Simulation summary

r²SCAN+rVV10 gives a-TiZrOx (Ti:Zr = 88:12) (remark: a learned potential made the glass) a harmonic phonon specific heat at 100 K of 0.227 kJ/(kg K), a harmonic phonon specific heat at 150 K of 0.372 kJ/(kg K), a harmonic phonon specific heat at 200 K of 0.489 kJ/(kg K), a harmonic phonon specific heat at 250 K of 0.577 kJ/(kg K), a harmonic phonon specific heat at room temperature of 0.641 kJ/(kg K) and a harmonic phonon specific heat at 400 K of 0.725 kJ/(kg K).
r²SCAN+rVV10 predicts that amorphous Al62Si38 oxynitride with 43% N (remark: a learned potential made the glass) has a harmonic phonon specific heat at 100 K of 0.209 kJ/(kg K), a harmonic phonon specific heat at 150 K of 0.373 kJ/(kg K), a harmonic phonon specific heat at 200 K of 0.520 kJ/(kg K), a harmonic phonon specific heat at 250 K of 0.645 kJ/(kg K), a harmonic phonon specific heat at room temperature of 0.748 kJ/(kg K) and a harmonic phonon specific heat at 400 K of 0.896 kJ/(kg K).
r²SCAN+rVV10 gives a-Te0.58Sb0.24As0.1Se0.08 (remark: a learned potential made the glass) a harmonic phonon specific heat at 100 K of 0.176 kJ/(kg K), a harmonic phonon specific heat at 150 K of 0.194 kJ/(kg K), a harmonic phonon specific heat at 200 K of 0.202 kJ/(kg K), a harmonic phonon specific heat at 250 K of 0.206 kJ/(kg K), a harmonic phonon specific heat at room temperature of 0.208 kJ/(kg K) and a harmonic phonon specific heat at 400 K of 0.210 kJ/(kg K).
r²SCAN+rVV10 gives amorphous Si57C31N12 at 2.736 g/cm³ (remark: a learned potential made the glass) a harmonic phonon specific heat at 100 K of 0.188 kJ/(kg K), a harmonic phonon specific heat at 150 K of 0.357 kJ/(kg K), a harmonic phonon specific heat at 200 K of 0.509 kJ/(kg K), a harmonic phonon specific heat at 250 K of 0.634 kJ/(kg K), a harmonic phonon specific heat at room temperature of 0.735 kJ/(kg K) and a harmonic phonon specific heat at 400 K of 0.874 kJ/(kg K).
r²SCAN+rVV10 predicts that a-Nb0.61Si0.26Zr0.13O2.3 (remark: a learned potential made the glass; the cells have voids) has a harmonic phonon specific heat at 500 K of 0.628 kJ/(kg K) and a harmonic phonon specific heat at 600 K of 0.655 kJ/(kg K).
r²SCAN+rVV10 gives amorphous La64Hf30Zr6 oxide (remark: a learned potential made the glass) a harmonic phonon specific heat at 500 K of 0.354 kJ/(kg K) and a harmonic phonon specific heat at 600 K of 0.362 kJ/(kg K).
r²SCAN+rVV10 predicts that amorphous Ge23As18Se41Te18 (remark: a learned potential made the glass) has a harmonic phonon specific heat at 100 K of 0.205 kJ/(kg K), a harmonic phonon specific heat at 150 K of 0.243 kJ/(kg K), a harmonic phonon specific heat at 200 K of 0.262 kJ/(kg K), a harmonic phonon specific heat at 250 K of 0.272 kJ/(kg K), a harmonic phonon specific heat at room temperature of 0.277 kJ/(kg K) and a harmonic phonon specific heat at 400 K of 0.283 kJ/(kg K).
r²SCAN+rVV10 gives amorphous aluminum silicon oxynitride (Al0.55Si0.45O1.574N0.1) (remark: a learned potential made the glass) a harmonic phonon specific heat at 500 K of 0.993 kJ/(kg K) and a harmonic phonon specific heat at 600 K of 1.05 kJ/(kg K).
r²SCAN+rVV10 predicts that a-Si0.73Ca0.27O1.73 (remark: a learned potential made the glass) has a harmonic phonon specific heat at 100 K of 0.282 kJ/(kg K), a harmonic phonon specific heat at 150 K of 0.433 kJ/(kg K), a harmonic phonon specific heat at 200 K of 0.554 kJ/(kg K), a harmonic phonon specific heat at 250 K of 0.653 kJ/(kg K), a harmonic phonon specific heat at room temperature of 0.733 kJ/(kg K) and a harmonic phonon specific heat at 400 K of 0.854 kJ/(kg K).
r²SCAN+rVV10 predicts that amorphous In56W17Al15Si12 oxide (remark: a learned potential made the glass) has a harmonic phonon specific heat at 500 K of 0.463 kJ/(kg K) and a harmonic phonon specific heat at 600 K of 0.482 kJ/(kg K).
r²SCAN+rVV10 predicts that a-Ta0.69Si0.21Pb0.1O2.24 (remark: a learned potential made the glass) has a harmonic phonon specific heat at 100 K of 0.137 kJ/(kg K), a harmonic phonon specific heat at 150 K of 0.197 kJ/(kg K), a harmonic phonon specific heat at 200 K of 0.244 kJ/(kg K), a harmonic phonon specific heat at 250 K of 0.281 kJ/(kg K), a harmonic phonon specific heat at room temperature of 0.309 kJ/(kg K) and a harmonic phonon specific heat at 400 K of 0.348 kJ/(kg K).
r²SCAN+rVV10 gives a-Te0.89Ga0.11 (remark: a learned potential made the glass) a harmonic phonon specific heat at 100 K of 0.172 kJ/(kg K), a harmonic phonon specific heat at 150 K of 0.188 kJ/(kg K), a harmonic phonon specific heat at 200 K of 0.196 kJ/(kg K), a harmonic phonon specific heat at 250 K of 0.199 kJ/(kg K), a harmonic phonon specific heat at room temperature of 0.201 kJ/(kg K) and a harmonic phonon specific heat at 400 K of 0.203 kJ/(kg K).
r²SCAN predicts that Fe0.6Co0.2B0.14Zr0.06 metallic glass (remark: a learned potential made the glass) has a harmonic phonon specific heat at 100 K of 0.232 kJ/(kg K), a harmonic phonon specific heat at 150 K of 0.321 kJ/(kg K), a harmonic phonon specific heat at 200 K of 0.372 kJ/(kg K), a harmonic phonon specific heat at 250 K of 0.403 kJ/(kg K), a harmonic phonon specific heat at room temperature of 0.422 kJ/(kg K) and a harmonic phonon specific heat at 400 K of 0.444 kJ/(kg K).
r²SCAN predicts that Ni0.54Si0.27Zr0.19 metallic glass (remark: a learned potential made the glass) has a harmonic phonon specific heat at 500 K of 0.424 kJ/(kg K) and a harmonic phonon specific heat at 600 K of 0.429 kJ/(kg K).
r²SCAN+rVV10 gives amorphous Al44Ti33Si17La6 oxide (remark: a learned potential made the glass) a harmonic phonon specific heat at 100 K of 0.225 kJ/(kg K), a harmonic phonon specific heat at 150 K of 0.371 kJ/(kg K), a harmonic phonon specific heat at 200 K of 0.493 kJ/(kg K), a harmonic phonon specific heat at 250 K of 0.591 kJ/(kg K), a harmonic phonon specific heat at room temperature of 0.668 kJ/(kg K) and a harmonic phonon specific heat at 400 K of 0.774 kJ/(kg K).
r²SCAN+rVV10 gives amorphous Ti58Nb23Bi14Si5 oxide (remark: a learned potential made the glass) a harmonic phonon specific heat at 100 K of 0.198 kJ/(kg K), a harmonic phonon specific heat at 150 K of 0.305 kJ/(kg K), a harmonic phonon specific heat at 200 K of 0.389 kJ/(kg K), a harmonic phonon specific heat at 250 K of 0.452 kJ/(kg K), a harmonic phonon specific heat at room temperature of 0.499 kJ/(kg K) and a harmonic phonon specific heat at 400 K of 0.560 kJ/(kg K).
r²SCAN+rVV10 predicts that a-Te0.69Ge0.31 (remark: a learned potential made the glass) has a harmonic phonon specific heat at 500 K of 0.223 kJ/(kg K) and a harmonic phonon specific heat at 600 K of 0.224 kJ/(kg K).
r²SCAN+rVV10 predicts that a-Si0.62P0.2Zn0.18O1.92 (remark: a learned potential made the glass) has a harmonic phonon specific heat at 100 K of 0.265 kJ/(kg K), a harmonic phonon specific heat at 150 K of 0.398 kJ/(kg K), a harmonic phonon specific heat at 200 K of 0.509 kJ/(kg K), a harmonic phonon specific heat at 250 K of 0.600 kJ/(kg K), a harmonic phonon specific heat at room temperature of 0.677 kJ/(kg K) and a harmonic phonon specific heat at 400 K of 0.793 kJ/(kg K).
r²SCAN+rVV10 gives a-Hf0.75Al0.25O1.88 (remark: a learned potential made the glass) a harmonic phonon specific heat at 100 K of 0.122 kJ/(kg K), a harmonic phonon specific heat at 150 K of 0.186 kJ/(kg K), a harmonic phonon specific heat at 200 K of 0.238 kJ/(kg K), a harmonic phonon specific heat at 250 K of 0.278 kJ/(kg K), a harmonic phonon specific heat at room temperature of 0.308 kJ/(kg K) and a harmonic phonon specific heat at 400 K of 0.347 kJ/(kg K).
r²SCAN+rVV10 predicts that a-Hf0.56Ta0.44O2.22 (remark: a learned potential made the glass) has a harmonic phonon specific heat at 500 K of 0.330 kJ/(kg K) and a harmonic phonon specific heat at 600 K of 0.342 kJ/(kg K).
r²SCAN+rVV10 predicts that a-Se0.78Ge0.22 (remark: a learned potential made the glass) has a harmonic phonon specific heat at 500 K of 0.315 kJ/(kg K) and a harmonic phonon specific heat at 600 K of 0.317 kJ/(kg K).
r²SCAN+rVV10 predicts that a-Se0.94Sn0.06 (remark: a learned potential made the glass) has a harmonic phonon specific heat at 500 K of 0.302 kJ/(kg K) and a harmonic phonon specific heat at 600 K of 0.303 kJ/(kg K).
r²SCAN predicts that Fe-P metallic glass (20 at.% P, balance Fe) (remark: a learned potential made the glass) has a harmonic phonon specific heat at 500 K of 0.472 kJ/(kg K) and a harmonic phonon specific heat at 600 K of 0.478 kJ/(kg K).
r²SCAN+rVV10 gives amorphous Si50Ta50 oxide (remark: a learned potential made the glass) a harmonic phonon specific heat at 500 K of 0.479 kJ/(kg K) and a harmonic phonon specific heat at 600 K of 0.504 kJ/(kg K).